First-principles data

With r2SCAN+rVV10, we obtain for polar orthorhombic (Pca21) HfO2 (biaxial strain 0% in the (011) film plane, domain-wall-free switching through Pbcm with oxygen anions penetrating the cation planes) an average relative displacement of anions and cations on polarization reversal of 0.689 Å and an effective charge of an anion over its travel of -2.04 e.
Calculations on an O atom (neighbours Ga at 1.84 Å (which has 4 O), In at 2.16 Å (3 O), In at 2.19 Å (6 O); 2.89 Å from the defect) at an O vacancy (charge +1; the missing O was bonded to 2 In and 1 Zn; nearest metals In at 2.1 Å, Zn at 2.5 Å, In at 2.5 Å, Ga at 3.1 Å and Ga at 3.6 Å) in reduced-density amorphous InGaZnO4 (ρ = 4.75 g cm⁻³) with LAK on r2SCAN geometries (remark: not checked against measurements; a learned potential made the glass; this form is never the stable one in HSE06) yield an oxygen-17 isotropic hyperfine coupling (HFC) of -104 MHz, a principal ¹⁷O hyperfine coupling constant of smallest magnitude of -94.0 MHz, an oxygen-17 principal hyperfine parameter A of intermediate magnitude of -94.0 MHz and an oxygen-17 principal hyperfine parameter A of largest magnitude of -124 MHz.
With r2SCAN+rVV10, we obtain for a rutile-type TiO2–HfO2 superlattice with (101) interfaces (P21/c phase, 2/1 stacking of cation planes, no applied stress, in the undistorted rutile frame) (remark: not checked against measurements; the rutile cell can't hold a distortion that may lower it) an a-axis length of 4.654 Å, a b lattice parameter of 4.672 Å, a unit cell parameter c of 3.045 Å, a volume per formula unit of 33.10 Å³ and a maximum deviation from 90° of the angles between lattice vectors of 0.2 degrees.
With PBEsol on r2SCAN+rVV10 geometries, we obtain for a free-standing (001) slab of polar orthorhombic (Pca21) Hf0.5Zr0.5O2 with 6 cation layers (polar axis c, Hf and Zr in alternate planes, 1×2 cell, with 2 × (OH⁻ added on the positive face and H⁺ added on the negative face), doped with 2 Gd for Hf and 1 O vacancy per 53 Å² cell, dopants in the outermost cation layer at the polarization's negative face) (remark: the same calculation in r2SCAN+rVV10 missed its lab check; the doped film is only metastable with the dopants in the middle) an E_seg vs. mid-film position (negative = favourable) of -0.496 eV per Gd.
Calculations on Cu-doped Σ9 (221)[1-10] symmetric tilt grain boundary in bcc Mo (solute concentration at the boundary of 1 atom/0.89 nm²) with DFT (r2SCAN) (remark: this method missed its lab check) yield an impurity segregation energy from substitutional solution in bulk molybdenum, energetically most favourable site (negative if bound) of -1.52 eV.
With DFT (LDA), we obtain for monoclinic HfO2 (P21/c) with uncompensated O vacancies on 6.25% of O sites (Hf32O60 supercell, cell shape and volume relaxed to zero stress) (remark: not checked against measurements) a min(a_pc, b_pc, c_pc) of 5.033 Å, a middle pseudocubic lattice parameter of 5.148 Å and a long-axis lattice parameter of the pseudocubic cell of 5.168 Å.
Calculations on the reaction CH2C(CH2)CH2O* + O* → CH2C(CH)CH2O* + OH* on the Ru(10-15) surface with rev-vdW-DF2 (remark: this method missed its lab check) yield an E_TS − E_IS, with the reactants adsorbed separately as the initial state of 1.63 eV.
Calculations on the N + Cl system (two neutral atoms in free space) (lowest-energy electronic solution found, classical scattering integral over the repulsive part of the pair potential, energy as E_CM) with scalar-relativistic r2SCAN (remark: not checked against measurements) yield a σ_MT(E = 100 eV) of 2.01 Å², a σ_MT(E = 300 eV) of 1.14 Å², a σ_MT(E = 1000 eV) of 0.464 Å² and a σ_MT(E = 3000 eV) of 0.182 Å².
Calculations on gaseous AlF2(C2H5) with r2SCAN+rVV10 yield an energy change on forming the dimer from two monomers, per dimer of -2.17 eV.
Calculations on the gas-phase ion-pair formation e⁻ + ZrCl3(NHtBu) → ZrCl3⁻ + NHtBu⁺ (rearranged) + e⁻ with ωB97M-V//ωB97X-D3(BJ) (remark: not checked against measurements; a ground state's spin is unsure) yield a 0 K thermochemical threshold energy of 7.64 eV.
Calculations on a C atom (in C7H6O; bonded to H and 2 C; one of 5 alike) of reacted benzaldehyde (inserted into a surface Si-O bond) on am-SiO2 with a surface OH concentration of 4.1 per nm² (adsorption density 0.69 nm⁻²) with r2SCAN on r2SCAN+rVV10 geometries (remark: one small patch, and a learned potential made the glass; the surface is metastable, as it has a lower form; other products may be lower) yield a Bader charge on C in the ground state of 0.04 e, a final-state Bader charge of C, including the core-hole charge of -1.22 e, an adsorbate Bader electron gain in the core-hole state (overstates charge transfer) of 0.11 and a spread of initial-state C 1s binding-energy shifts over like sites (maximum minus minimum) of 0.13 eV.
Calculations on Mg2Ir5B2As (space group P4/mbm) (r2SCAN structure) with PBEsol + Boltzmann transport with a constant mean free path (remark: the same calculation in r2SCAN missed its lab check; may not be converged; so anisotropic that a polycrystal's value can lie far from the mean) yield an ordinary Hall coefficient for B ∥ a and ω_cτ ≪ 1 at 295 K (R_H < 0 for electrons) of 1.84 ×10⁻¹⁰ m³/C, a low-field ordinary Hall coefficient R_H at 295 K for B ∥ c of -4.66 ×10⁻¹⁰ m³/C and a direction-averaged ordinary low-field Hall coefficient R_H at 295 K (negative for electrons) of -0.329 ×10⁻¹⁰ m³/C.
Calculations on a free-standing (10-10) nanofilm (thickness 0.47 nm) of hexagonal Os (space group No. 194) (4-atomic-layer slab, Os termination on both sides, each cut 0.79 Å above the adjacent layer, 300 K, current ∥ [1-210]) with PBEsol on rescaled r2SCAN geometries (remark: not checked against measurements) yield a ballistic-limit G/W (chemical potential shift Δμ = -0.2 eV) of 8.85 G₀/nm, a ballistic-limit G/W (chemical potential shift Δμ = -0.1 eV) of 8.55 G₀/nm, a ballistic-limit G/W (chemical potential shift Δμ = +0.1 eV) of 9.19 G₀/nm and a ballistic-limit G/W (chemical potential shift Δμ = +0.2 eV) of 8.83 G₀/nm.
Calculations on the reaction O-H* + Ru(EtCp)2 → O-Ru(EtCp)* + EtCpH (Ru(EtCp)2 = bis(ethylcyclopentadienyl)ruthenium) at a full inhibitor layer of aniline (bound by aniline + OH* → C6H6N* + H2O; 4.5 per nm²) on amorphous Al2O3 film surface with an areal OH density of 7.2/nm² (1.11 nm² periodic slab, gas held at 10 Pa) with transition-state theory on optB88-vdW//r2SCAN+rVV10 (remark: not checked against measurements; from a constrained structure, not a true saddle; one patch of a glass that a learned potential made; the slab has a lower form; with estimated vibrations) yield a log10(k/s⁻¹) from the adsorbed state at 250 °C of -76.2.
Calculations on tetragonal Ni4LuP2 (space group No. 136) (DFT-r2SCAN optimised crystal structure) with PBEsol + Boltzmann transport with a constant mean free path (remark: the same calculation in r2SCAN missed its lab check) yield an ordinary Hall coefficient for B ∥ a and ω_cτ ≪ 1 at 295 K (R_H < 0 for electrons) of 1.03 ×10⁻¹⁰ m³/C, a low-field ordinary Hall coefficient R_H at 295 K for B ∥ c of 5.89 ×10⁻¹⁰ m³/C and a direction-averaged ordinary low-field Hall coefficient R_H at 295 K (negative for electrons) of 2.65 ×10⁻¹⁰ m³/C.
Calculations on a surface Y atom (bonded to 6 O, and to Cl of the adsorbate; 1.6 Å below the adsorbate-free surface's top heavy atom) beside the adsorbed product of the step O-H* + HfCl4 → O-HfCl3* + HCl on hydroxyl-terminated bixbyite Y2O3(111) with 3.1 bridging OH groups per square nanometer (adsorption density 0.52 nm⁻²) with r2SCAN+rVV10 (remark: the product may have lower forms) yield a shortest Y–O bond of 2.16 Å, a maximum bond distance r_max(Y–O) of 2.54 Å and an Y(surface)-Cl(adsorbate) bond distance of 2.96 Å.